Computed values

Formula	Symmetry	System	Functional	Remark	Result
Pd5MnSb	P4/mmm	-	DFT-HSE06	doubtful: it includes the strain energy of another functional's geometry	E_form -0.61 eV atom⁻¹
CaGeAs2	I-42d	-	OFR2	-	volume 24.8 Å^3/atom
ordered Cd0.25Hg0.75Te	I-42m	(100) in-plane biaxial strain of +2%	Stillinger-Weber (force field)	-	volume 34.3 Å^3/atom
Zn3Pb3Se5Te	P3m1	-	TASK	-	electron effective mass 0.89 mₑ